PBEsol run on Cu (Fm3̄m), In solute atom at the (100) surface, In adatom at the step of unreconstructed vicinal (9 1̄ 1), 11.4 Å wide terraces, one In every 7.6 Å along the [011] step direction (remark: converged only to about 0.04 eV) finished: change in the work function from the clean surface's = -0.17 eV
PBEsol run on Mo (Im3̄m), adsorbed H* on the (110) facet, H adsorbed in the middle of the terrace on unreconstructed vicinal (5 4 1̄), binding to 3 terrace Mo, 11.5 Å wide terraces, one H every 8.1 Å along the [11̄1] step direction (remark: converged only to about 0.04 eV) finished: change in the work function from the clean surface's = 0.00 eV
PBEsol run on Ni (Fm3̄m), Cd solute atom at the (111) surface, Cd_ad attached to the A step, unreconstructed (557) vicinal with 12.0 Å wide terraces, step coverage 1 Cd per 7.3 Å (remark: converged only to about 0.04 eV) finished: change in the work function from the clean surface's = -0.28 eV
PBEsol run on Ru (P6₃/mmc), adsorbed F* on the (0001) facet, (011̄9) vicinal slab, no reconstruction, alternating A/B steps, avg. terrace width 10.5 Å, coverage: 1 F per 8.1 Å of step, site: B step (close-packed, triangular microfacet), coordination: 2 Ru (edge) (remark: converged only to about 0.04 eV) finished: change in the work function from the clean surface's = 0.17 eV